According to r²SCAN, Y2Pd5Pt (Pbam) has an optical absorption per unit volume of a small spherical particle in water between 400 and 700 nm of 8.1 μm²/μm³ and an optical absorption per unit volume of a small spherical particle in water between 700 and 1350 nm of 6.1 μm²/μm³.

At the r²SCAN level, ScCd2Sn (P4/mmm) shows an average QTAIM atomic volume of Sc of 12.8 Å³, an average QTAIM atomic volume of Cd of 22.7 Å³ and an average QTAIM atomic volume of Sn of 28.6 Å³.

At the HSE06 level, Y2ScSe4 (Imma) shows a calculated VBM–CBM gap of 0.00 eV.

At the r2SCAN+U level, Cs2Sr2PuO6 (C2/m) shows a cesium 5p occupation number per atom of 5.9, a Cs 5p-band center vs. VBM (occupied states) of -8.39 eV, a plutonium 6d occupation number per atom of 1.6, a Pu 6d-band center vs. VBM (occupied states) of -3.18 eV, a plutonium 5f occupation number per atom of 4.7 and a Pu 5f-band center vs. VBM (occupied states) of -1.95 eV.

At the r²SCAN level, Ca5Pd2 (C2/c) shows a nearest-neighbour bond length d(Ca–Pd) of 2.91 Å.

At the r²SCAN level, Mg3Ni6Ga2 (Im-3m) shows an E_f of -0.27 eV per atom.

At the r2SCAN+rVV10 level, Y4PTeSe2 (P2/m) shows a Fermi-level DOS including spin-orbit effects of 0.36 per eV per atom.

According to r2SCAN+U, AgMn2Cl6 (P-31m) has an average QTAIM charge of Ag of 0.79 e, an average QTAIM charge of Mn of 1.50 e and an average QTAIM charge of Cl of -0.63 e.

At the r²SCAN level, Hf3Ag (Pm-3n) shows a g(EF) of 0.96 per eV per atom.

According to r2SCAN+rVV10 shifted to the HSE06 gap, La3AlS6 (Cmc21) has a real part of the refractive index for E ∥ a at 589 nm of 2.48, a nb(589 nm) of 2.44 and a real part of the refractive index for E ∥ c at 589 nm of 2.49.

At the r2SCAN+rVV10 shifted to the HSE06 gap level, potassium triiodomercurate(II) (Pna21) shows a n(0) of 2.09, a high-frequency dielectric constant ε∞ of 4.37, a real part of the complex refractive index at 589 nm of 2.22, a Δn(λ → ∞) of 0.105, a Δn at 589 nm of 0.133 and a Vd of 9.2.

According to r2SCAN+U, Sc2V2O7 (Fd-3m) has a scandium 3d occupation number per atom of 1.1, a Sc 3d-band center vs. VBM (occupied states) of -4.11 eV, a vanadium 3d occupation number per atom of 2.9, a V 3d-band center vs. VBM (occupied states) of -3.58 eV, an oxygen 2p occupation number per atom of 4.9 and an O 2p-band center vs. VBM (occupied states) of -3.72 eV.

At the r2SCAN+rVV10 level, Mn2Te2Se (R-3m) shows a hyperbolic spectral bandwidth Δ(ħω) of 0.00 eV and a ⟨ε2^inter⟩ (800–2500 nm) of 24.

According to HSE06, C19H13IN2O2 (P21) has a calculated minimum direct band gap of 3.46 eV, a bandgap calculated with spin–orbit coupling (SOC) of 3.43 eV and a calculated min. direct gap (incl. SOC) of 3.43 eV.

According to r²SCAN, Ho2Ni3B6 (Cmmm) has a rigidity modulus of 150 GPa, a Young's modulus (Y) of 360 GPa, a Poisson's ratio of 0.20, a ρ of 8.34 g/cm^3, a B of 200 GPa and an A^U of 0.07.

According to r²SCAN, La2PtZn (P21/m) has a hyperbolic spectral bandwidth Δ(ħω) of 0.00 eV and a ⟨ε2^inter⟩ (800–2500 nm) of 43.

According to r²SCAN, RbS2IO8 (C2/m) has an elastic constant C46 of -5.4 GPa.

At the r2SCAN+rVV10 shifted to the HSE06 gap level, rhenium ditelluride (P-1) shows a calculated onset–gap separation (E_onset − E_gap) of 0.41 eV, an energy at which direct absorption first reaches 10 per micrometre of 1.79 eV, a direct-transition absorption coefficient α(589 nm) of 19 per μm and an ideal solar cell efficiency η (thickness L = 0.5 μm, direct absorption) of 18.9 %.

According to r²SCAN, Ba8AgGa2 (C2/m) (remark: metallic, and in good metals electrons carry most of the heat) has a Pugh ratio (K/G) of 1.68, a vl of 2.33 km/s, a shear-wave speed cs of 1.34 km/s, a mean sound speed of 1.49 km/s, a characteristic Debye temperature Θ of 125 K and an amorphous limit of the lattice thermal conductivity of 0.22 W m⁻¹ K⁻¹.

At the r2SCAN+rVV10 level, Na2RaP2 (I4/mmm) shows a principal component of the electric field gradient at the sodium site of -0.78 ×10²¹ V/m², an EFG asymmetry parameter η at the Na site of 0.00, a magnitude of CQ(Na) of 1.95 MHz, a Na NQR frequency ν_NQR (highest line) of 0.977 MHz, a principal component of the electric field gradient at the radium site of 24.7 ×10²¹ V/m² and an EFG asymmetry parameter η at the Ra site of 0.00.

At the r2SCAN+rVV10 level, La3GaTe6 (Cmc21) shows an electron effective mass m* of 0.69 m_e.

According to r²SCAN, Ba3CuTc2O9 (C2/m) has a volume of 13.3 Å^3/atom.

According to r2SCAN+rVV10, TlInBrCl (R3m) has an in-plane (ab) electron effective mass of 0.48 m_e and an electron effective mass along c of 0.83 m_e.

According to r2SCAN+rVV10, Ba2CeMg2Bi4 (C2/m) has a Fermi-level DOS including spin-orbit effects of 0.19 per eV per atom.

According to r²SCAN, LaPt2 (P6/mmm) has a principal component of the electric field gradient at the lanthanum site of -5.19 ×10²¹ V/m², an EFG asymmetry parameter η at the La site of 0.00, a magnitude of CQ(La) of 25.8 MHz and a La NQR frequency ν_NQR (highest line) of 5.54 MHz.

At the r²SCAN level, Hf4AuC2Bi (P-6m2) shows a reflectivity (450 nm) of 40 %, a reflectivity (550 nm) of 55 %, a reflectivity (633 nm) of 55 % and a reflectivity (650 nm) of 55 %.

According to r2SCAN+rVV10, Ag3IBr2 (Imm2) has a calculated min. direct gap (incl. SOC) of 1.39 eV.

At the r²SCAN level, Sc3PdIn3Ge2 (P-62m) shows an optical absorption per unit volume of a small spherical particle in water between 400 and 700 nm of 11 μm²/μm³ and an optical absorption per unit volume of a small spherical particle in water between 700 and 1350 nm of 4.5 μm²/μm³.

According to r²SCAN, YNiGa5 (P4/mmm) has an ωp of 5.78 eV, a root-mean-square Fermi velocity of 7.79 ×10⁵ m/s, an interconnect figure of merit ρλ of 12.1 ×10⁻¹⁶ Ω m², a min. plasma freq. of 4.46 eV, a largest principal value of ωp of 6.34 eV and a best-axis ρλ of 10.3 ×10⁻¹⁶ Ω m².

According to r2SCAN+U+rVV10, Na2TlMnI6 (R3) has an absolute local spin moment on Tl including SOC of 0.16 μB, an absolute local spin moment on Mn including SOC of 4.56 μB and a net spin magnetic moment including spin–orbit interaction of 4.12 μB per formula unit.

According to r²SCAN, Pd2AgAs (Cmcm) has an elastic constant C44 of 32.5 GPa, an elastic constant C55 of 55.9 GPa and an elastic constant C66 of 32.8 GPa.

According to r²SCAN, ScFeGe (Pnma) has a principal component of the electric field gradient at the scandium site of -1.02 ×10²¹ V/m², an EFG asymmetry parameter η at the Sc site of 0.44, a magnitude of CQ(Sc) of 5.40 MHz, a Sc NQR frequency ν_NQR (highest line) of 1.13 MHz, a principal component of the electric field gradient at the iron site of -1.00 ×10²¹ V/m² and an EFG asymmetry parameter η at the Fe site of 0.07.